Simulation summary

r2SCAN gives SrNiPtAl₅ (space group Imm2, orthorhombic) a shear modulus G of 55.6 GPa, a Young's modulus of 137 GPa, a Poisson's ratio of 0.23, a density ρ of 5.43 g/cm³, a bulk modulus of 84.4 GPa and a universal anisotropy index A^U of 0.20.
r2SCAN+rVV10 gives C₁₃H₁₄FIN₂ (space group P1̄, triclinic) a 11 component of the elastic stiffness tensor in Voigt notation of 25.3 GPa, a 12 component of the elastic stiffness tensor in Voigt notation of 3.8 GPa, a 13 component of the elastic stiffness tensor in Voigt notation of 14.2 GPa, a 22 component of the elastic stiffness tensor in Voigt notation of 19.2 GPa, a 23 component of the elastic stiffness tensor in Voigt notation of 4.5 GPa and a 33 component of the elastic stiffness tensor in Voigt notation of 19.7 GPa.